1. HgCdTe₂ (No. 156): r2SCAN+rVV10 bulk modulus B_0 43 GPa
2. Li2CaCeS4 (P2/m): r2SCAN formation energy per atom -1.9 eV per atom